Computed values

Compound; Case; Method; Remark; Result
GaN(0001) with 75% of the surface Ga atoms terminated by OH and 25% by H2O, after adsorption of 1.0 HCl/nm²; A = 1.05 nm² per surface cell; r2SCAN+rVV10; "from a provisional projection; the polar slab has an unscreened field; the starting surface has a lower form"; "mean ICOHP of the intact back bonds to N before the modification (surface Ga bonded to 1 Cl of the added atoms) -5.64 eV; mean ICOHP of the intact back bonds to N after the modification (surface Ga bonded to 1 Cl of the added atoms) -5.67 eV"
F/NH-terminated β-Si3N4(0001) surface (6.0 F and 6.0 NH per nm²) after replacement of 2.7 N atoms per nm² with 3 F each; A = 1.50 nm² per surface cell; r2SCAN+rVV10; "a rebuilt layer, which a real surface needn't reach; from a provisional projection; this coverage is unstable against its neighbours, or a lower structure was missed"; "mean ICOHP of the intact back bonds to N before the modification (surface Si bonded to 1 F of the added atoms) -8.15 eV; mean ICOHP of the intact back bonds to N after the modification (surface Si bonded to 1 F of the added atoms) -8.07 eV"
initially bare (10-10) surface of AlN after replacing 1.1 N per nm² with 3 F each; A = 0.93 nm² per surface cell; r2SCAN+rVV10; from a provisional projection; "mean ICOHP of the intact back bonds to N before the modification (surface Al bonded to 1 F of the added atoms) -5.81 eV; mean ICOHP of the intact back bonds to N after the modification (surface Al bonded to 1 F of the added atoms) -5.65 eV"
initially bare (100) surface of TiN after replacing 8.4 N per nm² with 2 O each; A = 0.71 nm² per surface cell; r2SCAN+rVV10; "a rebuilt layer, which a real surface needn't reach; from a provisional projection"; "mean ICOHP of the intact back bonds to N before the modification (lifted surface Ti bonded to 3 O of the added atoms) -3.38 eV; mean ICOHP of the intact back bonds to N after the modification (lifted surface Ti bonded to 3 O of the added atoms) -5.33 eV"
initially bare cubic TaN(100), after adsorbing 10.4 F per nm²; 0.77 nm² cell; r2SCAN+rVV10; "from a provisional projection; r2SCAN+rVV10's magnetism here may be an artefact; the slab may be too thin; the starting surface has a lower form"; "mean ICOHP of the intact back bonds to N before the modification (surface Ta bonded to 1 F of the added atoms) -4.08 eV; mean ICOHP of the intact back bonds to N after the modification (surface Ta bonded to 1 F of the added atoms) -3.81 eV"